Compound & Space group & Case & Method & Remark & Result & measured \\
\hline
Ru₂Sc₃Al & P4/mmm & on the lattice of MgSc3Ru2 & DFT-r2SCAN & - & near-Fermi-level density of states (DOS, window half-width ≈ 0.2 eV) 0.507 states/eV per atom; directionally averaged bare plasma frequency 5.130 eV; ħω_p,ab 5.234 eV; Drude plasma frequency for light polarized along c 4.918 eV; directionally averaged resistivity–mean free path product 11.81 10⁻¹⁶ Ω m²; in-plane ρλ product 11.17 10⁻¹⁶ Ω m² & - \\
ordered InP₀.₂₅As₀.₂₅Sb₀.₅ & I-4 & - & DFT-r2SCAN & - & volume 30.9 Å3/atom & - \\
ordered Mg₀.₅Hg₀.₅Se & I-42d & +1% uniaxial strain along [001] & DFT-r2SCAN & - & lowest q = 0 optical phonon frequency ν_opt (minus sign if imaginary) 27.93 cm^-1 & - \\
In5NP4 & I-4 & - & GFN1-xTB (tight binding) & - & K0 67 GPa & - \\
ZrSiC₂ & P6₃mc & - & DFT-PBEsol & - & C13 125.0 GPa; C33 253.7 GPa; C44 17.12 GPa; Poisson's ratio (Voigt–Reuss–Hill average) 0.379 & - \\
Sc₂MgGeO₆ & P-3m1 & +1.6% biaxial strain in the (0001) plane, other dimensions held & rigid-ion Morse (force field) & without LO-TO splitting & highest phonon wavenumber at q = 0 (without LO–TO splitting) 900 cm^-1 & - \\
MoZrS₄ & Pmmn & - & vdW-DF2 & doubtful: it includes the strain energy of another functional's geometry & enthalpy of formation -1.18 eV/atom & - \\
silicon & Ia-3 & - & DFT-r2SCAN & without LO-TO splitting & highest phonon wavenumber at q = 0 (without LO–TO splitting) 457 cm^-1 & Si (Fd-3m): highest zone-centre phonon = 520 cm⁻¹ (Raman scattering) \\